DFT results

crystal; symmetry; system; functional; result
Ag₂Zn₃F₈; #12; H interstitial defect; r2SCAN with HSE06 band edges; (-/+) CTL below the CBM 0.61 eV
YZr₂RhPt₂Zn₃; #38; -; DFT (r2SCAN); "EFG asymmetry parameter η at the Rh site 0.44; main component V_zz of the EFG tensor at Pt 28.1 ×10²¹ V/m²; EFG asymmetry parameter η at the Pt site 0.36"